Simulation summary

HoAu2 in I4/mmm, no. 139
functional: r²SCAN
remark: metallic, and in good metals electrons carry most of the heat
electronic heat conductivity λ_e at 300 K by the Wiedemann–Franz–Lorenz law: 74 W m-1 K-1
Pugh's ratio B/G: 2.65
longitudinal acoustic velocity: 3.36 km/s
S-wave velocity V_S: 1.68 km/s
Debye sound velocity v_D: 1.89 km/s
θ_Debye: 206 K
κ_min: 0.50 W m-1 K-1

Ti4MoIr3 in I4/mmm, no. 139
functional: r²SCAN
remark: metallic, and in good metals electrons carry most of the heat
electronic heat conductivity λ_e at 300 K by the Wiedemann–Franz–Lorenz law: 22 W m-1 K-1
Pugh's ratio B/G: 2.71
longitudinal acoustic velocity: 5.35 km/s
S-wave velocity V_S: 2.66 km/s
Debye sound velocity v_D: 2.99 km/s
θ_Debye: 361 K
κ_min: 0.98 W m-1 K-1

NiSbSe in Pmn21, no. 31
functional: r²SCAN
remark: metallic, and in good metals electrons carry most of the heat
electronic heat conductivity λ_e at 300 K by the Wiedemann–Franz–Lorenz law: 30 W m-1 K-1
Pugh's ratio B/G: 2.07
longitudinal acoustic velocity: 4.53 km/s
S-wave velocity V_S: 2.46 km/s
Debye sound velocity v_D: 2.74 km/s
θ_Debye: 303 K
κ_min: 0.72 W m-1 K-1

BaRh2B2 in I4/mmm, no. 139
functional: r²SCAN
remark: metallic, and in good metals electrons carry most of the heat
electronic heat conductivity λ_e at 300 K by the Wiedemann–Franz–Lorenz law: 29 W m-1 K-1
Pugh's ratio B/G: 1.81
longitudinal acoustic velocity: 4.96 km/s
S-wave velocity V_S: 2.80 km/s
Debye sound velocity v_D: 3.12 km/s
θ_Debye: 357 K
κ_min: 0.87 W m-1 K-1